DFT results

* amorphous InGaZnO4 of low density (5.24 g/cm³), Ga atom (bonded to 5 O; 3.98 Å from the defect) at interstitial H (charge -1; as H on metal; nearest metals In at 1.8 Å, In at 2.9 Å, Zn at 3.3 Å, In at 3.4 Å and Zn at 3.5 Å): r2SCAN meta-GGA (remark: such values missed their lab check; a learned potential made the glass; usually not the lowest form at this charge) quadrupole coupling C_Q of ⁷¹Ga 9.2 MHz, field-gradient asymmetry η 0.59